DFT results

Crystal & Space group & Functional & V/N [Å3/atom] \\
\hline
Pb2ScBiO6 & R-3 & SevenNet-l3i5+D3(BJ) (machine-learned potential) & 14.3 \\